First-principles data

AM05 predicts that Au$_{3}$In$_{2}$Sb$_{5}$ in R3m, rhombohedral has a density of electronic states g(E) within roughly 0.2 eV on either side of the Fermi level of 0.595 states/eV per atom.